α-aluminum oxide (space group No. 167), Pt in an interstitial position, charge +1, spin 1/2, about C1 symmetry, nucleus: O with 3 Al at 1.86 to 1.94 Å and 1 Pt at 2.02 Å, 2.02 Å from the atom with the most spin; r2SCAN on HSE06 geometries; oxygen-17 quadrupole coupling constant (QCC) -4.39 MHz; spin density integrated over the atom's Voronoi cell 0.094 electrons
N vacancy near the Si3N4/Al0.25Ga0.75N interface, polar faces of Al0.25Ga0.75N, 1.4 Å into the Al0.25Ga0.75N from interface 1, the metal face, (0001), of Al0.25Ga0.75N against Si3N4, at a site bonded to 4 Ga; DFT-HSE06 (remark: one site in one model; a metastable level; this method missed its lab check); thermodynamic transition level ε(+2/+1) relative to the valence band maximum of amorphous Si3N4 -0.20 eV; separation between the amorphous Si3N4 conduction-band edge and the +2/+1 trap level, EC − Et 4.64 eV
Si(110):H (1 H per top Si), etch step Cl2(g) → Cl (held as an anion, near the surface but with no covalent bond to it) + Cl (on the site's neighbour Si), with the surface's Si-Si parted, and Si-H formed (the first reaction of Cl2 near the Si-Si chain bond of (*Si)(*SiH)2SiH), 1.25 nm² cell; HSE06-D3(BJ)//r2SCAN+rVV10 with a CCSD(T) cluster correction (remark: not checked against measurements); pre-reaction adsorption energy (negative = favorable) -0.12 eV
intermediate in the gas-phase ligand-exchange reaction InCl3 + BBr3 → InBrCl2 + BBr2Cl, singlet, with both the old and the new bonds; PW6B95-D3(BJ)//ωB97X-D3(BJ) (remark: not checked against measurements); H(298 K) − ΣH(free reactants, 298 K) -34.4 kJ mol⁻¹
free-standing HfO2 slab (parent phase: tetragonal P42/nmc, orientation: (101), cation layers: 6), indexed on a 3.6 × 3.6 × 5.2 Å cell, with 2 H2O taken up on each face, doped with 1 Si for Hf per 45 Å² cell, dopants in the outermost cation layer at the face with the lower vacuum level before doping; PBEsol on r2SCAN+rVV10 geometries (remark: the same calculation in r2SCAN+rVV10 missed its lab check; includes the doped film's leaving its phase); silicon segregation energy ΔE_seg (zero at the film center, negative = more stable) -0.585 eV per Si
SiO2/4H-SiC stack with (0001) and (000-1) interfaces, C atom (bonded to 4 Si at 1.87 to 1.97 Å; 3.1 Å from the defect's centre; 1.3 Å into the 4H-SiC from the interface at the Si face (0001) of 4H-SiC) at a C vacancy (charge +2; 3.8 Å into the 4H-SiC from the interface at the Si face (0001) of 4H-SiC) in a stack; PBEsol ΔSCF on HSE06 geometries (remark: atoms' shifts narrowly missed their lab check; one small model of the interface); C 1s CLS vs. the same atom with the defect absent 0.85 eV; initial-state component of the C 1s CLS vs. the same atom in the defect-free cell 1.02 eV; final-state relaxation contribution to the C 1s BE shift vs. the same atom with no defect -0.17 eV
P63mc phase of ZnO incorporating 2.6×10²¹ Ti atoms per cm³ in place of 6.25% of its Zn atoms, periodic array of neutral dopants, at the undoped r2SCAN lattice, site symmetry m, no spin-orbit coupling; LAK on r2SCAN geometries (remark: not checked against measurements; another form is close in energy, and other methods may prefer it); Ti contribution to the conduction band minimum 2.0 %; difference in conduction band edge energy between spin channels (minority minus majority) 0.023 eV
amorphous SiO2 bearing 2.1 O-bound trimethylsilyl (TMS) groups and 2.1 OH per square nanometer, band of the symmetric Si-O stretch of OH bonded to Si (mixed with the bend of OH bonded to Si; one mode per cell), 1.5 nm² cell; r2SCAN+rVV10 (remark: not checked against measurements; one small patch, and a learned potential made the glass); infrared band strength per cell for out-of-plane polarisation 0.9 km/mol